Simulation summary

triclinic C16H12N8Se2 in P-1 / SCAN0 / theoretical smallest direct gap 3.733 eV